## a-In-Ga-O (cation ratio In:Ga = 1:1), Ga atom (bonded to 5 O at 1.86 to 2.08 Å), defect-free, quenched sample 8
r²SCAN results
remark: such values missed their lab check; a learned potential made the glass
⁷¹Ga quadrupole coupling constant (C_Q): -19.8 MHz
quadrupole asymmetry parameter η: 0.71